compound  system  method  remark  A_iso(¹¹⁵In) [MHz]  b(¹¹⁵In) (A∥ = a + 2b) [MHz]
bixbyite In2O3  substitutional Ga on the In site, charge +1, spin 1/2, on the In site with 6 O at a mean 2.18 Å, about C1 symmetry, nucleus: In with 6 O at 2.12 to 2.32 Å, 4.85 Å from the atom with the most spin  DD-PBE0 on HSE06 geometries  the isotropic part lacks core polarization  -63.6  1.44